Calculated properties

bare NiAl(110) surface, surface Al atom (bonded to 6 Ni and 4 Al, and to O of the adsorbate; 0.1 Å above the adsorbate-free surface's top heavy atom; one of 2 alike) beside intact adsorbed O3, adsorbed at an areal density of 1.08/nm² by r²SCAN ΔSCF on r²SCAN+rVV10 geometries (remark: its lab check passed, but had no case like this; its calibration, in a metal, may not carry over; at best metastable, as a reacted form is lower) -> Fermi-referenced Al 2p3/2 XPS binding energy calibrated to a single measured peak 72.79 eV
Ru substituting for Al at the (112)[1-10] symmetric tilt grain boundary in θ-CuAl2, substituting for Al 0.9 Å from the boundary plane, one solute atom per 0.83 nm² by r²SCAN (remark: not checked against measurements; a lower, rearranged form isn't counted) -> E_seg relative to a substitutional site in bulk CuAl₂ (negative if bound) -0.98 eV
wurtzite GaN with 25% Ca and 25% Hf on the cation sublattice, cell and ions relaxed to zero stress, single Ga₂₄Ca₁₂Hf₁₂N₄₈ SQS cell by r²SCAN+rVV10 -> effective number of nearest neighbors of N 3.4, average bond distance of N to its bonded neighbors 2.020 Å
second intermediate in the aqueous cleavage of the Si-N bond of SiH3-NHSiH3 (a cluster model of hydrogen-rich nitride or polysilazane) by water, 3 further explicit waters, in pure water, associative path; at this point: adduct by ωB97M-V/SMD//B3LYP-D4 -> bond order (Wiberg) of the Si–N linkage to the departing fragment 0.42, IAO atomic charge at the Si centre 1.02 e, leaving N atom charge (IAO) -0.93 e
an isolated pair of neutral Sn and Sb atoms, lowest electronic state found, relative to the separate atoms by scalar-relativistic PBE0 (remark: not checked against measurements) -> potential energy of interaction with the atoms 0.8 Å apart 727.3 eV, potential energy of interaction with the atoms 0.9 Å apart 465.0 eV, potential energy of interaction with the atoms 1 Å apart 294.8 eV, potential energy of interaction with the atoms 1.1 Å apart 187.3 eV, potential energy of interaction with the atoms 1.2 Å apart 120.1 eV, potential energy of interaction with the atoms 1.3 Å apart 77.91 eV
gas-phase reaction SiH3(NMe2) → SiH4 + MeN=CH2 by PBE0-D3(BJ) -> absolute wavenumber of the transition state's imaginary normal mode 956 1/cm, d(C-H) of the breaking bond in the transition state 1.941 Å, d(Si-N) of the breaking bond in the transition state 1.827 Å, d(Si-H) of the forming bond in the transition state 1.755 Å
4-atom Al cluster on hydroxylated α-Al₂O₃(0001), with 15.3 bridging OH per nm², unreacted with the surface by r²SCAN+rVV10 (remark: this method missed its lab check; may include a change of the surface itself; the flat form isn't level) -> energy of the heaped or upright form less the flat-lying form -0.97 eV
gaseous GeH(SiH3)⁻, doublet, anion of: hydrido(silyl)germanium by ωB97X-D3(BJ) -> net atomic charge of germanium in the Hirshfeld scheme -0.46 e, partial charge (Hirshfeld) of the lone H on central Ge -0.15 e, net Hirshfeld charge of the SiH3 fragment -0.38 e, spin population (Hirshfeld) of the germanium atom 0.82, Hirshfeld spin density on the terminal H of the central Ge atom 0.03, silyl Hirshfeld spin population 0.15
the aqueous cleavage of the Si-O bond of Si(OH)3-OZr(OH)3 (a cluster model of a silicate of Zr) by HF with H3O⁺, 3 further explicit waters, etchant at 1 mol/L, its parts already together, associative path by ωB97M-V/SMD//B3LYP-D4 (remark: this method missed its lab check; includes the metal's uptake of water; the metal may hold too few waters; forms with a further bridge, which can be much lower, were left out) -> Gibbs free energy of the product complex relative to the separated reactants at 25 °C -74.1 kJ mol⁻¹
gas-phase reaction [Al(OiPr)3]2 → 2 Al(OiPr)3 by PBE0-D3(BJ) (remark: not checked against measurements) -> Δ_dissH(298 K) 286.7 kJ mol⁻¹, reaction entropy at 298 K and 1 bar 214 J/(mol K)
CH₃CC(ads) → CH₂CC(ads) + H(ads) on ε-TaN(10-11) (N termination) by RPBE//rev-vdW-DF2 (remark: not checked against measurements) -> energy of reaction with all species adsorbed separately -0.75 eV
(-111) face of bare monoclinic ZrO₂, ordered monolayer of the thiol C2H6S (R-SH → RS* + H*, R = ethyl, H* on a surface anion), Γ = 4.51 molecules nm⁻², 2/cell by optB88-vdW on rev-vdW-DF2 geometries (remark: this kind of calculation missed its lab check; such changes were mostly too negative; protons moved, so the layer isn't quite the equation's product) -> work function shift ΔΦ on coating (vacuum-level step, excluding band bending) -1.43 eV
SiH₂Cl₂ adsorbed on Co(0001) precovered with 1 ML H in fcc hollows, molecularly adsorbed at 1.19 per nm² by rev-vdW-DF2 (remark: not checked against measurements) -> energy of adsorption, negative when adsorption is favorable -0.32 eV
Xe–Bi pair (neutral atoms, isolated), lowest state found, referenced to the free atoms by scalar-relativistic CCSD(T) (remark: not checked against measurements) -> potential energy of interaction with the atoms 0.8 Å apart 997.8 eV, potential energy of interaction with the atoms 0.9 Å apart 633.7 eV, potential energy of interaction with the atoms 1 Å apart 407.5 eV, potential energy of interaction with the atoms 1.1 Å apart 267.2 eV
reaction MoCp(CO)2(NO)* → MoCp(CO)2* + NO* on Mo(111) by harmonic transition-state theory on rev-vdW-DF2 (remark: this method missed its lab check on barriers; it probably has a faster way to split) -> log10(kf/s⁻¹) at 200 °C 12.1, log10(kf/s⁻¹) at 300 °C 12.2, log10(kf/s⁻¹) at 400 °C 12.3, lg(k_rev/s⁻¹) at 300 °C, site-normalised, unit coverages 10.4, log10 of the reactive sticking probability at 300 °C 0.0
tetragonal barium titanium oxide, As_Ba by r²SCAN with HSE06 band edges (remark: the perfect host is probably unstable at 0 K) -> zero-phonon line (ZPL) for electron capture at q = +2 2.69 eV, relaxation energy E_rel (electron capture, initial charge +2) 1.31 eV, avg. phonon energy (e⁻ capture at q = +2) 59 meV, classical barrier for electron capture by multiphonon emission at a center of charge +2 0.36 eV, emission FWHM at 300 K for electron capture in charge state +2 0.73 eV
5-layer MoS₂ with AbA BcB AbA BaB AcA stacking, site order: bottom to top, uppercase = anion by r²SCAN+rVV10 (remark: not checked against measurements) -> V_2 − V_1 (mean electrostatic potential at each layer's atoms, layers numbered from the bottom) -46.0 mV, number of electrons transferred per unit area from layer 1 to layer 2 above it 1.70 ×10¹² cm⁻², V_3 − V_2 (mean electrostatic potential at each layer's atoms, layers numbered from the bottom) 54.5 mV, number of electrons transferred per unit area from layer 2 to layer 3 above it -1.78 ×10¹² cm⁻², V_4 − V_3 (mean electrostatic potential at each layer's atoms, layers numbered from the bottom) -0.3 mV, number of electrons transferred per unit area from layer 3 to layer 4 above it 0.00 ×10¹² cm⁻²
amorphous-phase Ga₂O₃, Ga atom (bonded to 5 O; 3.89 Å from the defect) at an O vacancy holding one H (charge +1; as H on metal; the missing O was bonded to 3 Ga; nearest metals Ga at 1.8 Å, Ga at 1.9 Å, Ga at 2.4 Å, Ga at 3.3 Å and Ga at 3.6 Å) by HSE06 on r²SCAN geometries (remark: such values missed their lab check; a learned potential made the glass) -> gallium-71 quadrupolar coupling C_Q -18.1 MHz
atomic Cl on the Cu(110) surface, 1.8 Cl atoms/nm², most stable site by rev-vdW-DF2 -> perpendicular height of chlorine measured from the outermost atoms of the clean surface 1.99 Å, r(Cl–nearest Cu) 2.26 Å, Bader charge on Cl -0.52 e
gas-phase reaction MoCpEt(CO)3 + NH3 → MoCp(NH2)(CO)3 + C2H6 by ωB97M-V//PBE0-D3(BJ) (remark: not checked against measurements) -> ΔH_rxn at 298 K -3.6 kJ mol⁻¹, reaction Gibbs energy, ΔrG, at T = 298 K and p = 1 bar -6 kJ mol⁻¹, reaction Gibbs energy, ΔrG, at T = 500 K and p = 1 bar -8 kJ mol⁻¹, reaction Gibbs energy, ΔrG, at T = 700 K and p = 1 bar -11 kJ mol⁻¹
Mo-site Rh in free-standing 2H-MoTe₂ single layer by r²SCAN+rVV10 (remark: such values missed their lab check) -> ε(0/-) − Ev 0.94 eV, Ec − ε(0/-) 0.23 eV, (0/-1) charge transition level relative to the vacuum level -4.13 eV
(0001)-oriented β-Si₃N₄ with 6.0 NH₂ and 6.0 NH surface species per nm², band of the skeletal bend at C bonded to Mo and O (mixed with the skeletal bend at Mo bonded to five C and N; the higher in wavenumber of 2 such; 2 modes per cell) at the reacting site after the step Mo(CO)6 → Mo(CO)5* + CO, 1.5 nm² supercell by GGA-PBEsol (remark: not checked against measurements; the product may have lower forms) -> IR band intensity per simulation cell (electric field along the surface normal) 0.1 km/mol
the aqueous cleavage of the Ga-O bond of GaF2(H2O)-OGa(OH)2(H2O) (a cluster model of Ga2O3) by acid hydrolysis with H3O⁺, 3 further explicit waters, etchant at 1 mol/L, hydrolysis by ωB97M-V/C-PCM//B3LYP-D4 (remark: this method missed its lab check; includes the metal's uptake of water; the metal may hold too few waters; forms with a further bridge, which can be much lower, were left out) -> Gibbs free energy of the reactant complex relative to the separated reactants at 25 °C -28.6 kJ mol⁻¹, Gibbs free energy of activation for Ga–O bond cleavage at 25 °C relative to the separated reactants 17.4 kJ mol⁻¹, Gibbs free energy of the product complex relative to the separated reactants at 25 °C 9.3 kJ mol⁻¹
ferroelectric LiNbO3 [R3c], interstitial Ta by r²SCAN with HSE06 band edges + a polaron self-interaction correction (remark: a lower state may be missing; spin-orbit coupling matters here, and is left out; less sure for a partly filled d or f shell; an unsure finite-size correction; a charge may not be stable; the host's gap is unsure; the guest may have taken a host atom's site) -> ε(5+/4+) − Ev 4.01 eV, Ec − ε(5+/4+) 1.02 eV